Computed values

| Formula | Case | Theory | Remark | E_th (thermochemical, 0 K) [eV] |
|---|---|---|---|---|
| the gas-phase ion-pair formation e⁻ + Mo(CO)4(NMe3) → Mo(CO)3(NMe3)⁻ + CO⁺ + e⁻ | - | ωB97M-V//ωB97X-D3(BJ) | not checked against measurements | 15.13 |
| gas-phase dissociative electron attachment e⁻ + HfH(NMe2)3 → HfH(NMe2)2 + NMe2⁻ | - | ωB97M-V//ωB97X-D3(BJ) | not checked against measurements | 3.86 |
| gas-phase electron-impact dissociative ionization In(O)H + e⁻ → O⁺ + InH + 2e⁻ | - | PBE0-D3(BJ)//ωB97X-D3(BJ) | not checked against measurements | 17.07 |
| the gas-phase ion-pair formation e⁻ + BH(NH2) → BH⁺ + NH2⁻ + e⁻ | - | PBE0-D3(BJ)//ωB97X-D3(BJ) | not checked against measurements | 14.32 |
| gas-phase dissociative ionization e⁻ + B(allyl)Me2 → B(allyl)Me + CH3⁺ + 2 e⁻ | - | CCSD(T)//ωB97X-D3(BJ) | not checked against measurements | 13.52 |
| gas-phase dissociative ionization e⁻ + MoOCl(OMe) → MoOCl + OCH3⁺ (rearranged) + 2 e⁻ | - | r2SCAN-D4//ωB97X-D3(BJ) | not checked against measurements | 11.44 |
| the gas-phase dissociative electron attachment e⁻ + ZrCp2Me → ZrCp2 + CH3⁻ | - | B2GP-PLYP-D3(BJ)//ωB97X-D3(BJ) | not checked against measurements | 2.98 |
| gas-phase dissociative ionization e⁻ + WO2Me → WO2 + CH3⁺ + 2 e⁻ | - | r2SCAN-D4//ωB97X-D3(BJ) | not checked against measurements | 13.49 |
| dissociative electron capture by gaseous SiCl2(NH3) to give SiCl(NH3) + Cl⁻ | - | PBE0-D3(BJ)//ωB97X-D3(BJ) | not checked against measurements | 0.87 |
| gas-phase ion-pair formation e⁻ + AsMe2(iPr) → AsMe2⁻ + iPr⁺ + e⁻ | - | CCSD(T)//ωB97X-D3(BJ) | not checked against measurements | 9.30 |
| gas-phase ion-pair dissociation e⁻ + VO2F → VO2⁺ + F⁻ + e⁻ | - | r2SCAN-D4//ωB97X-D3(BJ) | not checked against measurements | 11.14 |
| gas-phase dissociative electron attachment e⁻ + Se(iPr)Cl → SeCl + iPr⁻ | - | B2GP-PLYP-D3(BJ)//ωB97X-D3(BJ) | not checked against measurements | 2.87 |
| dissociative ionization of gaseous ZrCl2(NH2) by electron impact to give ZrCl2 + NH2⁺ + 2 e⁻ | - | CCSD(T)//ωB97X-D3(BJ) | not checked against measurements | 15.73 |
| dissociative electron capture by gaseous SnH2Br to give SnHBr + H⁻ | - | B2GP-PLYP-D3(BJ)//ωB97X-D3(BJ) | not checked against measurements | 0.96 |
| electron-impact fragmentation of VO2(OH) gas into the positive ion VO2⁺ and the negative ion OH⁻ | - | r2SCAN-D4//ωB97X-D3(BJ) | not checked against measurements | 11.67 |
| gas-phase dissociative ionization e⁻ + GaMe2(nBu) → GaMe(nBu)⁺ + CH3 + 2 e⁻ | - | B2GP-PLYP-D3(BJ)//ωB97X-D3(BJ) | not checked against measurements | 8.71 |
| reaction IrF2(OH)(g) + e⁻ → IrF2(g) + OH⁻(g) | - | ωB97M-V//ωB97X-D3(BJ) | not checked against measurements | 0.73 |
| gas-phase dissociative electron attachment e⁻ + RuMeCl3 → RuMeCl2 + Cl⁻ | - | ωB97M-V//ωB97X-D3(BJ) | not checked against measurements; a ground state's spin is unsure | -1.09 |
| gas-phase dissociative ionization e⁻ + MoCl3(OEt) → MoCl2(OEt) + Cl⁺ + 2 e⁻ | - | B2GP-PLYP-D3(BJ)//ωB97X-D3(BJ) | not checked against measurements | 16.35 |
| gas-phase dissociative ionization e⁻ + Ta(NtBu)(NEt2)3 → Ta(NEt2)3⁺ + NtBu + 2 e⁻ | - | ωB97M-V//ωB97X-D3(BJ) | not checked against measurements | 10.92 |
| the gas-phase dissociative electron attachment e⁻ + BMe(NH3) → B(NH3) + CH3⁻ | - | CCSD(T)//ωB97X-D3(BJ) | not checked against measurements | 3.62 |
| gas-phase ion-pair formation e⁻ + Si(OMe)(OEt) → Si(OMe)⁺ + OEt⁻ + e⁻ | - | CCSD(T)//ωB97X-D3(BJ) | not checked against measurements | 9.37 |
| reaction BH2(NCO)(g) + e⁻ → BH2⁺(g) + NCO(g) + 2e⁻ | - | PBE0-D3(BJ)//ωB97X-D3(BJ) | not checked against measurements | 14.30 |
| formation of rearranged BH(AsH3)⁻ and neutral H by DEA to BH2(AsH3) in the gas phase | - | ωB97M-V//ωB97X-D3(BJ) | not checked against measurements; the neutral has a lower form | 0.46 |
| electron-attachment-induced fragmentation of vapor-phase RuHCl into RuH⁻ and neutral Cl | - | CCSD(T)//ωB97X-D3(BJ) | not checked against measurements; a ground state's spin is unsure | 2.79 |
| gas-phase dissociative ionization e⁻ + ZnMe(OEt) → ZnMe + OEt⁺ (rearranged) + 2 e⁻ | - | r2SCAN-D4//ωB97X-D3(BJ) | not checked against measurements | 9.97 |
| gas-phase dissociative electron attachment e⁻ + SnMe3(NH2) → SnMe2(NH2)⁻ + CH3 | - | B2GP-PLYP-D3(BJ)//ωB97X-D3(BJ) | not checked against measurements | 1.17 |
| gas-phase dissociative ionization e⁻ + tBu-dad → (CH3)3CNCHCNC(CH3)3 + H⁺ + 2 e⁻ | parent molecule: 1,4-di-tert-butyl-1,4-diazabutadiene | ωB97M-V//ωB97X-D3(BJ) | - | 17.44 |
| gas-phase dissociative electron attachment e⁻ + Ni(EtCp)(OH) → Ni(EtCp) + OH⁻ | - | r2SCAN-D4//ωB97X-D3(BJ) | not checked against measurements | 2.80 |
| the gas-phase dissociative electron attachment e⁻ + CClBr3 → CClBr2⁻ + Br | - | r2SCAN-D4//ωB97X-D3(BJ) | not checked against measurements | -0.06 |
| the gas-phase dissociative electron attachment e⁻ + ScH(OMe)2 → Sc(OMe)2⁻ + H | - | PBE0-D3(BJ)//ωB97X-D3(BJ) | not checked against measurements | 2.33 |
| the gas-phase dissociative electron attachment e⁻ + HfOF2 → HfF2 + O⁻ | - | ωB97M-V//ωB97X-D3(BJ) | not checked against measurements; the spin-orbit correction may lower a closed shell slightly too much | 5.26 |